| Compound | Space group | System | Functional | Remark | Formation energy per atom [eV/atom] | lab value |
|---|---|---|---|---|---|---|
| Co2Cu3Fe3 | Pm | - | PET-OMat-S (machine-learned potential) | - | 0.11 | - |
| Pb$_{2}$SnTe$_{4}$Zn | #123 | - | SOGGA | - | -0.21 | - |
| MnNi$_{2}$V | #139 | - | r²SCAN+rVV10 | doubtful | -0.23 | - |
| CaF$_{6}$Sn | #225 | - | HSE06 | doubtful: it includes the strain energy of another functional's geometry | -3.21 | - |
| CrH$_{6}$Mg | #148 | - | HSE06 | doubtful: it includes the strain energy of another functional's geometry | 0.28 | - |
| AgIr$_{4}$Ni$_{3}$ | #115 | - | r²SCAN-L | doubtful: it includes the strain energy of another functional's geometry | 0.15 | - |
| Br$_{2}$Cl$_{4}$CsPtRb | #119 | - | LDA | doubtful: it includes the strain energy of another functional's geometry | -1.43 | - |
| Al$_{4}$LaOs | #51 | - | PET-OMat-S (machine-learned potential) | - | -0.53 | - |
| InAl3O6 | C2/m | - | SevenNet-0 (machine-learned potential) | - | -2.60 | - |
| Au5Cu3 | I4mm | - | PET-MAD-S 1.6 (machine-learned potential) | - | -0.02 | - |
| HfSiGe2 | Amm2 | - | WC | - | 0.24 | - |
| Cu$_{2}$Lu$_{2}$PbSe$_{6}$Sr | #38 | - | AM05 | - | -1.27 | - |
| Ga2Te3 | I41md | - | PBEsol | - | -0.25 | Ga2Te3 (α, F-43m): formation enthalpy -239 kJ/mol |
| CuPd$_{2}$Sn | #123 | - | r²SCAN+rVV10 | - | -0.38 | - |
| Ta5CoRu5Pt | Imm2 | - | HSE06 | - | -0.46 | - |
| TaTi3Bi2P2 | P3m1 | - | HSE06 | doubtful: it includes the strain energy of another functional's geometry | -0.72 | - |
| Ag$_{8}$AuLa$_{10}$Zn | #139 | - | PBEsol | - | -0.28 | - |
| BeBiNa | #129 | - | MS2 | doubtful: it includes the strain energy of another functional's geometry | 0.00 | - |
| sphalerite SeZn | - | started as zinc blende | PET-MAD-S 1.6 (machine-learned potential) | - | -0.87 | formation enthalpy -163 kJ/mol (298 K) |
| AuCuBi2O2Se2 | P-4m2 | - | LAK | - | -0.63 | - |
| O$_{8}$Zr$_{5}$ | #166 | - | r2SCAN | - | -3.22 | - |
| CuGeS$_{3}$Y | #11 | - | r2SCAN | - | -1.14 | - |
| C$_{4}$Ti$_{3}$W$_{3}$ | #156 | - | HSE06 | - | -0.23 | - |
| Mn$_{2}$W$_{7}$ | #164 | - | SCAN | doubtful: it includes the strain energy of another functional's geometry | 0.16 | - |